{"compound": "PbRbH2", "space_group": "C2", "method": "DFT-r2SCAN", "mean bond length between the Pb site and its 2 nearest neighbours [Å]": 1.891}